A Zn atom (bonded to 4 O; 2.87 Å from the defect) at interstitial H (charge -1; as H on metal; nearest metals Ga at 1.6 Å, Zn at 2.9 Å, Ga at 3.2 Å, In at 3.2 Å and Ga at 3.3 Å) in amorphous form of InGaZnO4 was studied in LAK on r²SCAN geometries (remark: such values missed their lab check; a learned potential made the glass; usually not the lowest form at this charge), where its C_Q(⁶⁷Zn) equals 14.1 MHz.